[r2SCAN] SrAu5 (No. 191), neutral missing Au atom (8-fold site), 36-atom cell, Au-rich (remark: doubtful: it includes the strain energy of another functional's geometry): formation enthalpy = 0.58 eV
[HSEsol] TiSn2Si3O12 (No. 3): theoretical VBM–CBM gap = 5.14 eV
[PBEsol+D3(BJ)] InGaSSe (No. 8), sheet, 1 layer (remark: doubtful): valence band maximum below the vacuum level = 6.05 eV
[LDA] ScBiAl2O6 (No. 132): harmonic mean of the directional hole effective masses = 0.874 m₀
[PBEsol0] Sn2SiGeO8 (No. 71): theoretical largest Eg near the Fermi energy = 3.579 eV, theoretical E_LUMO − E_HOMO = 3.579 eV
[PBE0@PBE] GaAlSb2 (R3m), (11-20) surface, 8.8 Å film: theoretical minimum direct band gap = 2.171 eV
[rVV10] beta-Si3N4, (0001) slab, 4.4 Å film: valence band maximum below the vacuum level = 5.92 eV
[PBE+D3] InGaAl2N4 (Pm), neutral Al vacancy (site 1 of 2), 32-atom cell: total magnetic moment per cell = 3 μB, maximum local spin moment = 0.597 μB
[PBE] SnS2 (No. 122), (110) slab, 10.8 Å film: E_vac − E_CBM = 5.09 eV; vs experiment: SnS2 (P-3m1): electron affinity 4.16 eV (single crystal, 300 K, slight surface contamination, possible band bending, XPS and IPES)
[r2SCAN] VWN2 (No. 25): ΔEf = -0.84 eV per atom
[PBE] Co2NiSi6 (No. 139), (100) slab, 7.5 Å film: E_vac − EF = 5.09 eV
[PBE+D3] Cd2SnO4 (Pbam), (010) surface, 5.1 Å film (remark: doubtful: it includes the strain energy of another functional's geometry): γ_surf = 1.09 J/m2
[PBE+D3(BJ)] BiTaS4 (No. 187), Ge on the Bi site, 1 in 4: a-axis lattice constant = 3.437 Å, c lattice constant = 12.17 Å, mean dopant–neighbour distance over the 6 closest atoms = 2.448 Å, ΔV/V (per-atom volumes) = -2.370 %
[LDA] Al3P2As (No. 31): ΔEf = -0.59 eV per atom
[r2SCAN] ordered Zn0.5Cd0.5Te (No. 123): density of states within about 0.4 eV of the Fermi energy = 0.338 states/eV per atom, alloy formation enthalpy from the Fm-3m parent compounds CdTe and ZnTe = 35.29 meV atom⁻¹
[PBE] TiGeO4 (No. 65), (010) slab, 6.5 Å film: γ_surf = 0.57 J/m2
[PBEsol] Pd5TlAs (P4/mmm), neutral Tl vacancy, 28-atom cell, from the pure elements: formation enthalpy = 2.70 eV
[MACE-MPA-0 (machine-learned potential)] anti-CdI2-type Ti2O, (10-10) slab, 15.3 Å film: γ_surf = 2.07 J/m2
[PBE] CdTe, (110) film, about 9 Å thick, with S for the outermost Te: valence band maximum below the vacuum level = 5.43 eV
[PBEsol] hcp Au (No. 194), (0001) slab, 17.0 Å film: density of states within about 0.2 eV of the Fermi energy = 0.320 states/eV per atom
[PBE] Sb2STe2 (No. 12), (010) slab, 4.1 Å film: theoretical VBM–CBM gap = 1.50 eV
[PBEsol] rhombohedral MoS2, sheet, 1 layer: theoretical VBM–CBM gap = 1.78 eV
[HSE06@PBE] Al4PAs3 (Cm), (010) surface, 6.0 Å film: theoretical VBM–CBM gap = 1.01 eV
[HSE06] Sn2ZrPtS4Se4, sheet: valence band maximum below the vacuum level = 6.48 eV
[AM05] VNiSi (No. 216), (110) slab, 5.7 Å film (remark: doubtful): density of states within about 0.2 eV of the Fermi energy = 0.593 states/eV per atom, spin polarization P close to the Fermi level = -7.82 %
[PBE] SiS2, Ga on the Si site in a sheet, 1 in 8: total magnetic moment per cell = 1 μB, maximum local spin moment = 0.127 μB
[rVV10] C (No. 69), substitutional B dopant, 1 in 64 (remark: doubtful): substitutional energy = 0.79 eV
[rev-vdW-DF2] ordered PdSe1.5S0.5 (No. 7), As on the Se site (site 2 of 3), 16.7% As: density of states within about 0.4 eV of the Fermi energy = 0.527 states/eV per atom
[LDA] YNi2Ge2 (No. 139), (100) slab, 4.1 Å film: E_vac − EF = 4.42 eV
[PBEsol] orthorhombic IrSi: ΔEf = -0.73 eV per atom; vs experiment: formation enthalpy -133.89 kJ/mol
[LDA] AlN, sheet: E_vac − E_CBM = 1.99 eV
[rev-vdW-DF2] SnNbVS6 (No. 8), sheet, 2 layers: E_vac − EF = 6.02 eV